DFT (PBEsol) run on triclinic Ag₂ZnSiSeS₃ (space group P1) finished: volume = 20.9 Å³/atom
hybrid DFT (HSE06) run on trigonal CV₂ (space group P3̄m1), under uniaxial strain of -1.2% in the [112̄0] direction finished: lowest optical phonon at the zone centre (negative if imaginary) = 210.3 cm⁻¹
hybrid DFT (HSE06) run on monoclinic YGaSi₂O₇ (space group C2) finished: theoretical band gap = 6.11 eV
DFT (PBEsol) run on orthorhombic ScSi₂ (space group Cmcm) (remark: without LO-TO splitting) finished: highest zone-center phonon frequency = 434 cm-1
DFT (PBEsol) run on tetragonal PbVO₂H (space group P4/mmm), in the BaVO₂H lattice finished: net magnetic moment = 0.34 μB/atom
DFT (PBEsol) run on tetragonal Cu₂ZnCl₄ (space group P4̄2m) finished: lowest optical phonon at the zone centre (negative if imaginary) = 49.41 cm⁻¹, mean electronic relative permittivity = 4.156, long-wavelength refractive index (mean over directions) = 2.039
hybrid DFT (HSE06) run on Ge5S4Te (space group C2/m) finished: theoretical smallest direct gap = 0.404 eV
DFT (LDA) run on cubic HfW (space group Fd3̄m) finished: density of states within about 0.2 eV of the Fermi level = 1.110 states/eV per atom, mean Fermi velocity = 5.591 10⁵ m/s